Simulation summary

interstitial Ga near the interface of amorphous HfO2 on amorphous In3GaZn2O8, 3.5 Å into the amorphous HfO2 from interface 1, bonded to 5 O at charge +3, bonded to 1 Hf + 3 O at charge +1 by HISS (remark: one site in one model; shallow levels aren't counted) → lowest-formation-energy charge state across the whole amorphous In<sub>3</sub>GaZn<sub>2</sub>O<sub>8</sub> band gap 3 e